crystal  system  method  remark  result
H-passivated 2×1 Si(100) surface with each dimer atom capped by a single H  one impact of a neutral 25 eV Xe atom, incident along the normal, on a line that passes 1.92 Å from Si 1.2 Å below the top and 0.14 Å from Si 2.5 Å below the top, slab at 0 K, depths below the host's highest atom, negative above it  r²SCAN molecular dynamics  one trajectory, not a mean  kinetic energy of the projectile (at 63.9 fs) 15.38 eV; kinetic energy of the projectile (at 68.3 fs) 13.17 eV; kinetic energy of the projectile (at 162.4 fs) 3.08 eV; kinetic energy of the projectile (at 279 fs) 0.44 eV; kinetic energy of the projectile (at 404.4 fs) 0.06 eV; kinetic energy of the projectile (at 571.6 fs) 0.25 eV
monoclinic-phase HfO₂(1̄11) without adsorbates  one impact of a neutral 25 eV F atom, incident along the normal, aimed at a point 0.1 Å from the highest Hf atom, on a line that passes 1.69 Å from O at the top and 0.10 Å from Hf 0.9 Å below the top, slab at 0 K, at the moment of the greatest force on the projectile  r²SCAN molecular dynamics  the pseudopotentials make the closest collision's repulsion too high; the total energy wasn't well conserved; one trajectory, not a mean  kinetic energy of the projectile 0.09 eV
bare alpha-Al₂O₃(0001)  one impact of a neutral 25 eV Ar atom, incident along the normal, aimed at a point 0.1 Å from the highest Al atom, on a line that passes 0.10 Å from Al at the top and 1.61 Å from O 0.1 Å below the top, slab at 0 K, depths below the host's highest atom, negative above it  r²SCAN molecular dynamics  one trajectory, not a mean  kinetic energy of the projectile (at 1.2 fs) 25.03 eV; kinetic energy of the projectile (at 7.1 fs) 25.08 eV; kinetic energy of the projectile (at 13 fs) 25.08 eV; kinetic energy of the projectile (at 18.9 fs) 23.49 eV; kinetic energy of the projectile (at 26.3 fs) 5.39 eV; kinetic energy of the projectile (at 65.4 fs) 1.27 eV